DFT results

MgCd2ZnSe4 [I-4] by r2SCAN with spin-orbit coupling => bandgap computed using r2SCAN with SOC 1.67 eV